DD-PBE0 on HSE06 geometries gives N on O's site next to N on O's site in rutile SnO2 [P42/mnm] (charge +1, spin 1/2, about C1 symmetry, nucleus: Sn with 4 O at 1.96 to 2.08 Å and 2 N at 2.09 to 2.14 Å, 2.09 Å from the atom with the most spin) (remark: this charge is never the stable one; the isotropic part lacks core polarization) a ¹¹⁹Sn isotropic hyperfine parameter of 332 MHz and an axial component b of the tin-119 hyperfine tensor (A∥ = A_iso + 2b) of -14.5 MHz.